Q: What does optB86b-vdW give for a bilayer of GaSe-type Ga2SSe (S-Ga-Ga-Se from the bottom) on H-MoTe2 midway between AbA BccB and AbA CaaC stacking (sites lettered from the bottom, anions in capitals, strained to a common lattice) (remark: not checked against measurements; sensitive to the choice of valence shells)?
A: The energy relative to AbA BccB stacking is 22.08 meV per unit cell and the interlayer spacing between the facing atomic planes is 3.415 Å.